- silicon vacancy (V_Si) in the vicinity of the Si(111)-SiO₂ interface, 4.0 Å into Si from interface 1, 4-fold Si-coordinated site: HSE (remark: one site in one model; one charge is only metastable; a nearby site is lower; a lower state of another sort isn't counted; this method missed its lab check) E − E_v of Si for the vertical +2 → +1 transition -0.18 eV, Franck-Condon relaxation energy in charge state +1 after the vertical transition from +2 0.15 eV, 1D configuration coordinate offset ΔQ, charge states +2/+1 2.3 amu^½ Å